First-principles data

Q: What does r2SCAN+rVV10 give for tetragonal BeHfTe (beryllium hafnium telluride) in P4/nmm?
A: The shear modulus μ is 26 GPa and the elastic modulus (E) is 66 GPa.

Task: estimate the r2SCAN result for triclinic Sr32TaV7N32 (strontium tantalum vanadium nitride) in P1.
Answer: shear modulus μ 34 GPa and elastic modulus (E) 87 GPa

Task: estimate the r2SCAN+rVV10 result for tetragonal Sc5Zn2Sb (scandium zinc antimonide) in I4/mcm.
Answer: shear modulus μ 49 GPa and elastic modulus (E) 121 GPa

Q: What does r2SCAN give for Sr3Pd2Zn2P4 in P-3m1?
A: The shear modulus μ is 41 GPa and the elastic modulus (E) is 104 GPa.

Q: What does r2SCAN give for cubic neodymium bismuthide (NdBi) in Fm-3m?
A: The shear modulus μ is 33 GPa and the elastic modulus (E) is 82 GPa.

Q: What does r2SCAN+rVV10 give for trigonal Pt3Sb4Te2 in P31m?
A: The shear modulus μ is 24 GPa and the elastic modulus (E) is 63 GPa.

Task: estimate the PBEsol result for monoclinic Ti5MoN6 (titanium molybdenum nitride) in C2/m.
Answer: shear modulus μ 185 GPa and elastic modulus (E) 463 GPa

Q: What does r2SCAN give for cubic Fe-Cr-Al compound Fe2CrAl in Fm-3m?
A: The shear modulus μ is 82 GPa and the elastic modulus (E) is 204 GPa.

Task: estimate the r2SCAN+rVV10 result for orthorhombic ScTe2 (scandium telluride) in Immm.
Answer: shear modulus μ 29 GPa and elastic modulus (E) 74 GPa

Q: What does r2SCAN give for VNi4Ge in C2/m?
A: The shear modulus μ is 75 GPa and the elastic modulus (E) is 202 GPa.

Task: estimate the r2SCAN result for monoclinic YZr2N3 (yttrium zirconium nitride) in C2/m.
Answer: shear modulus μ 161 GPa and elastic modulus (E) 391 GPa

Q: What does r2SCAN give for orthorhombic Sc2SnO (scandium tin oxide) in Pnma?
A: The shear modulus μ is 39 GPa and the elastic modulus (E) is 102 GPa.